Compound  Symmetry  Theory  Result
YMg$_2$Ni$_2$  I4/mmm  r2SCAN meta-GGA  imaginary part of the dielectric constant due to interband transitions at 0.5 eV 70; imaginary part of the dielectric constant due to interband transitions at 0.75 eV 34; imaginary part of the dielectric constant due to interband transitions at 1 eV 25; imaginary part of the dielectric constant due to interband transitions at 1.25 eV 29; imaginary part of the dielectric constant due to interband transitions at 1.5 eV 24; imaginary part of the dielectric constant due to interband transitions at 2 eV 17
Zr$_5$Ge$_2$Te$_2$  Cmce  r2SCAN meta-GGA  imaginary part of the dielectric constant due to interband transitions at 3 eV 11; imaginary part of the dielectric constant due to interband transitions at 5 eV 10
Ca$_2$Ir$_3$ZnGe$_4$  P$\bar{4}$m2  r2SCAN meta-GGA  imaginary part of the dielectric constant due to interband transitions at 3 eV 8.0; imaginary part of the dielectric constant due to interband transitions at 5 eV 6.5
BaAu$_2$AsSe$_4$  I222  r2SCAN+rVV10  imaginary part of the dielectric constant due to interband transitions at 0.5 eV 0.17; imaginary part of the dielectric constant due to interband transitions at 0.75 eV 0.78; imaginary part of the dielectric constant due to interband transitions at 1 eV 1.7; imaginary part of the dielectric constant due to interband transitions at 1.25 eV 5.3; imaginary part of the dielectric constant due to interband transitions at 1.5 eV 5.6; imaginary part of the dielectric constant due to interband transitions at 2 eV 8.5
Sr$_3$Ir$_8$B$_6$  Fmmm  r2SCAN meta-GGA  imaginary part of the dielectric constant due to interband transitions at 0.5 eV 20; imaginary part of the dielectric constant due to interband transitions at 0.75 eV 20; imaginary part of the dielectric constant due to interband transitions at 1 eV 21; imaginary part of the dielectric constant due to interband transitions at 1.25 eV 21; imaginary part of the dielectric constant due to interband transitions at 1.5 eV 20; imaginary part of the dielectric constant due to interband transitions at 2 eV 18
NpRu$_2$RhB$_2$  Cmmm  r2SCAN meta-GGA  imaginary part of the dielectric constant due to interband transitions at 0.5 eV 53; imaginary part of the dielectric constant due to interband transitions at 0.75 eV 42; imaginary part of the dielectric constant due to interband transitions at 1 eV 32; imaginary part of the dielectric constant due to interband transitions at 1.25 eV 30; imaginary part of the dielectric constant due to interband transitions at 1.5 eV 28; imaginary part of the dielectric constant due to interband transitions at 2 eV 23
Y$_3$Al$_4$  Cmcm  r2SCAN meta-GGA  imaginary part of the dielectric constant due to interband transitions at 0.5 eV 96; imaginary part of the dielectric constant due to interband transitions at 0.75 eV 46; imaginary part of the dielectric constant due to interband transitions at 1 eV 32; imaginary part of the dielectric constant due to interband transitions at 1.25 eV 22; imaginary part of the dielectric constant due to interband transitions at 1.5 eV 17; imaginary part of the dielectric constant due to interband transitions at 2 eV 15
Ti2Pd4Au3  C2/m  r2SCAN meta-GGA  imaginary part of the dielectric constant due to interband transitions at 0.5 eV 51; imaginary part of the dielectric constant due to interband transitions at 0.75 eV 29; imaginary part of the dielectric constant due to interband transitions at 1 eV 26; imaginary part of the dielectric constant due to interband transitions at 1.25 eV 33; imaginary part of the dielectric constant due to interband transitions at 1.5 eV 35; imaginary part of the dielectric constant due to interband transitions at 2 eV 26
AcIrAsO  P4/nmm  r2SCAN meta-GGA  imaginary part of the dielectric constant due to interband transitions at 3 eV 5.7; imaginary part of the dielectric constant due to interband transitions at 5 eV 5.8
CaNi$_3$As$_2$  C2/m  r2SCAN meta-GGA  imaginary part of the dielectric constant due to interband transitions at 0.5 eV 85; imaginary part of the dielectric constant due to interband transitions at 0.75 eV 51; imaginary part of the dielectric constant due to interband transitions at 1 eV 29; imaginary part of the dielectric constant due to interband transitions at 1.25 eV 16; imaginary part of the dielectric constant due to interband transitions at 1.5 eV 14; imaginary part of the dielectric constant due to interband transitions at 2 eV 13
Pd$_{12}$SnBi$_3$  P4/mmm  r2SCAN meta-GGA  imaginary part of the dielectric constant due to interband transitions at 3 eV 11; imaginary part of the dielectric constant due to interband transitions at 5 eV 7.2
Ni$_2$PtCu  I4/mmm  r2SCAN meta-GGA  imaginary part of the dielectric constant due to interband transitions at 0.5 eV 92; imaginary part of the dielectric constant due to interband transitions at 0.75 eV 55; imaginary part of the dielectric constant due to interband transitions at 1 eV 63; imaginary part of the dielectric constant due to interband transitions at 1.25 eV 41; imaginary part of the dielectric constant due to interband transitions at 1.5 eV 32; imaginary part of the dielectric constant due to interband transitions at 2 eV 20
LaAgAl$_5$  P4/mmm  r2SCAN meta-GGA  imaginary part of the dielectric constant due to interband transitions at 0.5 eV 53; imaginary part of the dielectric constant due to interband transitions at 0.75 eV 42; imaginary part of the dielectric constant due to interband transitions at 1 eV 37; imaginary part of the dielectric constant due to interband transitions at 1.25 eV 25; imaginary part of the dielectric constant due to interband transitions at 1.5 eV 24; imaginary part of the dielectric constant due to interband transitions at 2 eV 30
Ni$_2$InSn  Pmm2  r2SCAN meta-GGA  imaginary part of the dielectric constant due to interband transitions at 0.5 eV 42; imaginary part of the dielectric constant due to interband transitions at 0.75 eV 35; imaginary part of the dielectric constant due to interband transitions at 1 eV 30; imaginary part of the dielectric constant due to interband transitions at 1.25 eV 33; imaginary part of the dielectric constant due to interband transitions at 1.5 eV 24; imaginary part of the dielectric constant due to interband transitions at 2 eV 11
Ba$_2$Y$_3$S$_6$  C2/m  r2SCAN+rVV10  imaginary part of the dielectric constant due to interband transitions at 0.5 eV 1.3; imaginary part of the dielectric constant due to interband transitions at 0.75 eV 0.34; imaginary part of the dielectric constant due to interband transitions at 1 eV 0.12; imaginary part of the dielectric constant due to interband transitions at 1.25 eV 0.05; imaginary part of the dielectric constant due to interband transitions at 1.5 eV 0.21; imaginary part of the dielectric constant due to interband transitions at 2 eV 0.36
Sr$_2$AmVO$_6$  Fm$\bar{3}$m  r2SCAN meta-GGA  imaginary part of the dielectric constant due to interband transitions at 3 eV 0.83; imaginary part of the dielectric constant due to interband transitions at 5 eV 2.6
NbAu$_2$  P6/mmm  r2SCAN meta-GGA  imaginary part of the dielectric constant due to interband transitions at 3 eV 13; imaginary part of the dielectric constant due to interband transitions at 5 eV 13
Sr$_2$SnSi$_2$  Cmmm  r2SCAN meta-GGA  imaginary part of the dielectric constant due to interband transitions at 0.5 eV 25; imaginary part of the dielectric constant due to interband transitions at 0.75 eV 22; imaginary part of the dielectric constant due to interband transitions at 1 eV 17; imaginary part of the dielectric constant due to interband transitions at 1.25 eV 22; imaginary part of the dielectric constant due to interband transitions at 1.5 eV 18; imaginary part of the dielectric constant due to interband transitions at 2 eV 13
La$_4$SbAsTe$_2$  P2/m  r2SCAN+rVV10  imaginary part of the dielectric constant due to interband transitions at 3 eV 7.5; imaginary part of the dielectric constant due to interband transitions at 5 eV 8.7
HfTaSi2As2  P4mm  r2SCAN meta-GGA  imaginary part of the dielectric constant due to interband transitions at 0.5 eV 39; imaginary part of the dielectric constant due to interband transitions at 0.75 eV 21; imaginary part of the dielectric constant due to interband transitions at 1 eV 16; imaginary part of the dielectric constant due to interband transitions at 1.25 eV 17; imaginary part of the dielectric constant due to interband transitions at 1.5 eV 15; imaginary part of the dielectric constant due to interband transitions at 2 eV 13
CaMgAu$_6$  Pmm2  r2SCAN meta-GGA  imaginary part of the dielectric constant due to interband transitions at 3 eV 5.2; imaginary part of the dielectric constant due to interband transitions at 5 eV 4.9
Ba$_2$Ga$_4$AlGe$_3$  P$\bar{4}$m2  r2SCAN meta-GGA  imaginary part of the dielectric constant due to interband transitions at 3 eV 18; imaginary part of the dielectric constant due to interband transitions at 5 eV 6.3
FePt$_2$  Cmcm  r2SCAN meta-GGA  imaginary part of the dielectric constant due to interband transitions at 3 eV 18; imaginary part of the dielectric constant due to interband transitions at 5 eV 6.1
NdNiSb$_2$  P4/nmm  r2SCAN meta-GGA  imaginary part of the dielectric constant due to interband transitions at 0.5 eV 95; imaginary part of the dielectric constant due to interband transitions at 0.75 eV 50; imaginary part of the dielectric constant due to interband transitions at 1 eV 31; imaginary part of the dielectric constant due to interband transitions at 1.25 eV 23; imaginary part of the dielectric constant due to interband transitions at 1.5 eV 14; imaginary part of the dielectric constant due to interband transitions at 2 eV 10
NiIr$_2$Zn  Cm  r2SCAN meta-GGA  imaginary part of the dielectric constant due to interband transitions at 3 eV 18; imaginary part of the dielectric constant due to interband transitions at 5 eV 6.7
ordered Cs$_{0.5}$Rb$_{0.5}$Po$_2$  P4/mmm  r2SCAN+rVV10  imaginary part of the dielectric constant due to interband transitions at 3 eV 0.17; imaginary part of the dielectric constant due to interband transitions at 5 eV 3.4
La$_4$RuPt  C2/c  r2SCAN meta-GGA  imaginary part of the dielectric constant due to interband transitions at 0.5 eV 73; imaginary part of the dielectric constant due to interband transitions at 0.75 eV 36; imaginary part of the dielectric constant due to interband transitions at 1 eV 29; imaginary part of the dielectric constant due to interband transitions at 1.25 eV 19; imaginary part of the dielectric constant due to interband transitions at 1.5 eV 16; imaginary part of the dielectric constant due to interband transitions at 2 eV 15
Ta$_2$MnCo  Fm$\bar{3}$m  r2SCAN meta-GGA  imaginary part of the dielectric constant due to interband transitions at 3 eV 25; imaginary part of the dielectric constant due to interband transitions at 5 eV 13
V2FeRu3  P4/mmm  r2SCAN meta-GGA  imaginary part of the dielectric constant due to interband transitions at 0.5 eV 71; imaginary part of the dielectric constant due to interband transitions at 0.75 eV 34; imaginary part of the dielectric constant due to interband transitions at 1 eV 30; imaginary part of the dielectric constant due to interband transitions at 1.25 eV 47; imaginary part of the dielectric constant due to interband transitions at 1.5 eV 42; imaginary part of the dielectric constant due to interband transitions at 2 eV 38
LaCu$_9$Al$_2$  I4$_1$/amd  r2SCAN meta-GGA  imaginary part of the dielectric constant due to interband transitions at 0.5 eV 171; imaginary part of the dielectric constant due to interband transitions at 0.75 eV 70; imaginary part of the dielectric constant due to interband transitions at 1 eV 42; imaginary part of the dielectric constant due to interband transitions at 1.25 eV 22; imaginary part of the dielectric constant due to interband transitions at 1.5 eV 14; imaginary part of the dielectric constant due to interband transitions at 2 eV 9.0
SrRhGa  Pnma  r2SCAN meta-GGA  imaginary part of the dielectric constant due to interband transitions at 0.5 eV 50; imaginary part of the dielectric constant due to interband transitions at 0.75 eV 41; imaginary part of the dielectric constant due to interband transitions at 1 eV 28; imaginary part of the dielectric constant due to interband transitions at 1.25 eV 25; imaginary part of the dielectric constant due to interband transitions at 1.5 eV 22; imaginary part of the dielectric constant due to interband transitions at 2 eV 17
Mg$_{12}$ZnIn$_3$  P4/mmm  r2SCAN meta-GGA  imaginary part of the dielectric constant due to interband transitions at 0.5 eV 108; imaginary part of the dielectric constant due to interband transitions at 0.75 eV 35; imaginary part of the dielectric constant due to interband transitions at 1 eV 48; imaginary part of the dielectric constant due to interband transitions at 1.25 eV 64; imaginary part of the dielectric constant due to interband transitions at 1.5 eV 28; imaginary part of the dielectric constant due to interband transitions at 2 eV 12